First-principles data

- lattice diffusion of O in Rh: RPBE (remark: the same calculation in r2SCAN missed its lab check) excess energy of O on a substitutional site over the most favorable O configuration there 0.17 eV, relative energy of interstitial O, referenced to the most stable O state there 0.00 eV
- lattice diffusion of O in Mo: DFT (r2SCAN) (remark: this method missed its lab check) excess energy of O on a substitutional site over the most favorable O configuration there 0.30 eV, relative energy of interstitial O, referenced to the most stable O state there 0.00 eV